tetragonal Pd5Rh (space group P4/mmm, No. 123), biaxially strained by -1% in the (100) plane | hybrid DFT (HSE06) | wavenumber of the lowest-lying optical phonon at the Brillouin zone centre (negative if imaginary) 63.80 cm^-1
tetragonal Au4AgSr2Sb3 (space group P-4m2, No. 115) | hybrid DFT (HSE06) | calculated energy gap 0.00 eV
CsNaI2 (space group P4/nmm) | optB86b-vdW | formation energy -1.66 eV per atom
Cd5OTe4 (space group I-4m2) | DFT-PBEsol | calculated energy gap 0.36 eV
rhombohedral Pt3Ba (space group R-3m, No. 166) | hybrid DFT (HSE06) | bulk modulus 88 GPa
tetragonal Y2O2BrI (space group P4mm, No. 99) | DFT (LDA) (remark: without LO-TO splitting) | highest-frequency Γ mode without LO–TO splitting 541 cm^-1
monoclinic Cu2Y2Zn2As3P (space group Cm, No. 8), biaxially strained by +2% in the (001) plane | DFT (r2SCAN) | a-axis lattice constant 15.36 Å | lattice parameter b 4.142 Å | lattice parameter c 6.993 Å | crystal density 5.917 g cm⁻³ | mean nearest-neighbour (NN) spacing 2.540 Å | shortest Y–X distance (X in the first shell) 2.850 Å
rhombohedral SnAuAs (space group R3m, No. 160) | PET-MAD-S 1.6+D3(BJ) (machine-learned potential) | bulk modulus 50 GPa
rhombohedral Nb5TaC3 (space group R3, No. 146) | DFT (LDA) | D(E) averaged from about 0.2 eV below to about 0.2 eV above E_F 0.404 states/eV per atom
monoclinic VSCl (space group C2/m, No. 12) | r2SCAN+D3(BJ) (remark: doubtful) | wavenumber of the lowest-lying optical phonon at the Brillouin zone centre (negative if imaginary) 137.0 cm^-1
hexagonal SnAgHf (space group P63mc, No. 186) | HSE12 | calculated energy gap 0.00 eV
trigonal LuY2LaO6 (space group P3m1, No. 156) | MACE-MPA-0 (machine-learned potential) | wavenumber of the lowest-lying optical phonon at the Brillouin zone centre (negative if imaginary) 61.62 cm^-1
monoclinic LiNa2N9 (space group C2/m, No. 12) | r2SCAN+D3(BJ) | average electron effective mass 1.25 m0
orthorhombic Ge3SnO8 (space group Pmmm, No. 47) | DFT (r2SCAN) | crystal density 6.413 g cm⁻³ | mean nearest-neighbour (NN) spacing 1.900 Å | a-axis lattice constant 2.957 Å | lattice parameter b 6.355 Å | lattice parameter c 6.403 Å | average Sn-site bond length (6 nearest neighbors) 2.004 Å
trigonal Zn2Pt2Ge (space group P-3m1, No. 164) | MS1 (remark: doubtful: the cell isn't fully relaxed) | volume per atom 16.0 Å³/atom
CdMg4S2Se3 (space group Imm2) | PET-MAD-S 1.6 (machine-learned potential) | bulk modulus 52 GPa